Calculated properties

rhombohedral AuCuSn2 (space group R3), Ga dopant on an Au site (Ga_Au) (site 1 of 3), 1/6 substitution by PBEsol => substitutional energy 0.51 eV
t-elemental selenium, substitutional P (P_Se), 1/27 substitution by rev-vdW-DF2 (remark: doubtful: it includes the strain energy of another functional's geometry) => substitutional energy 0.53 eV